First-principles data

Q: What does HSE06+D3 give for C7H5P (Pc) (at the lattice parameters of C7H5As)?
A: The calculated electronic band gap is 3.88 eV.